Simulation summary

Task: estimate the HISS result for interstitial O near the SiO₂/4H-SiC interfaces on both polar faces (model 3) (5.6 Å into the 4H-SiC from interface 1, the Si face, (0001), of 4H-SiC against SiO2, bonded to 1 C + 2 Si at charge +2, bonded to 4 Si at charge -2) (remark: one site in one model; shallow levels aren't counted; its depth differs with its charge).
Answer: stable charge with the Fermi level at the VBM of 4H-SiC 1 e and stable charge with the Fermi level at the CBM of 4H-SiC -2 e